At the PBEsol level, CaTi4P6O24 (R-3, #148) (+0.75% [0001] uniaxial strain) shows a mean transverse normal strain of -0.376 %.